| crystal | space group | system | method | remark | result |
|---|---|---|---|---|---|
| wurtzite Al0.75Sc0.25N doped with 16.7% Ga on the cation sites | - | (0001) thin film under +1% biaxial strain, one quasirandom Al28Sc12Ga8N48 supercell | r²SCAN+rVV10 | - | effective CN of N 3.8; d_mean(N), bond length 1.947 Å |
| reaction Mo((CH3)3CN)* → Mo* + (CH3)3CN* on Mo/N-terminated β-Mo2N(001) | - | - | harmonic transition-state theory on rev-vdW-DF2 | this method missed its lab check on barriers; the program warned about an electronic state; the barrier may be too low, as DFT didn't follow the whole path | log10 kf(200 °C) in s⁻¹ 2.0; log10 kf(300 °C) in s⁻¹ 4.0; log10 kf(400 °C) in s⁻¹ 5.3 |
| (100)-oriented 180° domain boundary in polar orthorhombic HfO2, space group Pca2_1 | - | with the tetragonal pattern reversed and the polar layers in register, at -3% biaxial strain across the polar axis | LDA on r²SCAN+rVV10 geometries | not checked against measurements | domain-wall energy 115.9 mJ/m²; domain-wall propagation barrier for one step of the whole wall, O crossing the cation plane 74.7 mJ/m² |
| SiI2OC(CH3)(CHC(CH3)(O)) adsorbed on Sc/Si-terminated ScSi(010) (axes c < a < b) | - | - | rev-vdW-DF2 | - | minimum adsorbate–surface C–Sc distance 2.33 Å; minimum adsorbate–surface O–Sc distance 2.02 Å; minimum adsorbate–surface I–Sc distance 2.96 Å; length of the longest C-C bond within the adsorbed species 1.51 Å; longest C-O bond length in the adsorbate 1.48 Å; intra-adsorbate O–Si bond length 1.71 Å |
| N-doped amorphous Ga-Zn-O (one N_O, Ga:Zn = 1:1) | - | parent site O, CN = 3: Ga 1.79 Å, Zn 1.90 Å, Zn 1.95 Å, Fermi level: CBM, references: ½N2, ½O2 | DD-PBE0 | a learned potential made the glass; not checked against measurements, and a related check on crystals missed; one site in one model | energy of formation for charge state -1 3.08 eV |
| e + Fe(CO)2(NO) → NO + Fe(CO)2+ + 2e (dissociative ionization, gas phase) | - | - | B2GP-PLYP-D3(BJ)//ωB97X-D3(BJ) | not checked against measurements | 0 K thermochemical limit for the reaction 7.85 eV |
| wurtzite GaN doped with 50% Sc on the cation sites | - | (0001) thin film under -1% biaxial strain, one quasirandom Ga24Sc24N48 supercell | r²SCAN+rVV10 | not checked against measurements | cell parameter a 3.349 Å; c-axis lattice constant 5.182 Å |
| gaseous Mo(N(CH3)2)4 | - | 10 Pa diluted in 100 Pa N2 | unimolecular rate theory on r²SCAN-D4//PBE0-D3(BJ) | the same calculation in ωB97M-V missed its lab check on main-group rates | decadic logarithm of the maximum total rate coefficient for single-step unimolecular decomposition in s⁻¹ at 100 °C 0.8; decadic logarithm of the maximum total rate coefficient for single-step unimolecular decomposition in s⁻¹ at 200 °C 4.9; decadic logarithm of the maximum total rate coefficient for single-step unimolecular decomposition in s⁻¹ at 300 °C 6.6; decadic logarithm of the maximum total rate coefficient for single-step unimolecular decomposition in s⁻¹ at 400 °C 6.8; temperature at which the maximum estimate of the total one-step unimolecular dissociation rate reaches 0.01 s⁻¹ 55 °C |
| aqueous cleavage of the Si-H bond of Si(OSiH3)3-H (a cluster model of silicon's native oxide) by two HF | - | with 3 extra water molecules treated explicitly, 1 mol L⁻¹ preassembled etchant, via an associative pathway | ωB97M-V/C-PCM//B3LYP-D4 | this method missed its lab check | G(reactant complex) − G(separated reactants) at 25 °C 47.4 kJ mol⁻¹; G(TS1) − ΣG(isolated reactants) at 25 °C (Si–F bond formation and 2 H transfers) 81.7 kJ mol⁻¹; ΔG(INT) vs. separated reactants (adduct, 25 °C) 69.9 kJ mol⁻¹; free-energy change at 25 °C on going from the separated reactants to the second transition state (in which Si–H breaks and 2 H transfers occur) 105.8 kJ mol⁻¹; ΔG(separated reactants → product complex) at 25 °C -57.8 kJ mol⁻¹ |
| NbRh intermetallic | No. 123 | r²SCAN geometry | PBEsol + Boltzmann transport with a constant mean free path | the same calculation in r2SCAN missed its lab check; the lattice has imaginary phonons at 295 K in one or more functionals | ordinary Hall coefficient R0 at 295 K in a weak field parallel to a (negative for electron-like carriers) 0.822 ×10⁻¹⁰ m³/C; ordinary part of the weak-field Hall coefficient at 295 K for H//c (RH < 0 if electron-like) 0.452 ×10⁻¹⁰ m³/C; directionally averaged low-field Hall coefficient R0 at T = 295 K 0.699 ×10⁻¹⁰ m³/C |
| amorphous Ta2O5 with 4.7 OH per nm² | - | reaction [C2H3O2]* + MoO2Cl2 → Cl* + [C2H3O2]MoO2Cl* at a full inhibitor layer of acetic acid (bound by AcOH + OH* → C2H3O2* + H2O; 3.9 per nm²), 1.27 nm² cell | optB88-vdW//r²SCAN+rVV10 | not checked against measurements; a lower path may exist; one patch of a glass that a learned potential made; the reference layer relaxed to a lower form; the slab has a lower form; the top may be a constrained point on the way into the layer | transition-state energy referenced to the reactants at infinite separation -0.58 eV |
| F substituting for O at the 180° domain wall on (010) in ferroelectric orthorhombic (Pca2_1) HfO2 | - | defect of charge +1 at the 4-coordinated O site (0.25, 0.25, 0.25) in paraelectric parent coordinates, one per 53 Å² of wall, tetragonal pattern unreversed, polar layers unshifted, oxygen staying within its cation tetrahedron as the wall advances | LDA on r²SCAN+rVV10 geometries | not checked against measurements | total barrier to moving the same area of domain wall with no defect present 0.191 eV |
| clean GaAs(001)-β2(2×4) | - | reaction GaCl3(g) → GaCl2* + Cl* (dissociative adsorption; GaCl2 goes to the Ga atom and Cl to the As atom) at a threefold atom at the trench's edge and the dimer atom that it bears (bare Ga and bare As), lateral cell area of 2.55 nm² | RPBE//r²SCAN+rVV10 | r2SCAN+rVV10 missed its lab check on barriers; one fragment hasn't reached its own site; other bonds change too | reverse activation barrier Ea(rev) 0.07 eV |
| gaseous SiMe(OMe)⁻ | - | doublet, anion of: methoxo(methyl)silicon | ωB97X-D3(BJ) | more diffuse functions might bind the anion more; the ion is at best metastable | Hirshfeld partial charge on silicon -0.34 e; Hirshfeld partial charge on the methyl (Me) ligand -0.29 e; Hirshfeld charge of the OMe group -0.37 e; Hirshfeld spin population ρ_spin(Si) 0.79; sum of Hirshfeld atomic spin populations over the methyl ligand 0.10; Hirshfeld spin on the OMe ligand 0.11 |
| AlCl3F* ⟶ AlCl2F* + Cl* at the Al-terminated (110) facet of γ-phase TiAl | - | - | r²SCAN+rVV10//rev-vdW-DF2 | this method puts whole depositions too far uphill; the slab's lower magnetic state isn't used | energy of reaction with all species adsorbed separately -0.16 eV |
| C at the bcc Mo Σ5 (310)[001] symmetric tilt GB | - | one solute per 0.78 nm² of boundary area | r2SCAN | this method missed its lab check | E_seg at the most stable segregation site, relative to an interstitial site in bulk Mo (negative if bound) -2.31 eV |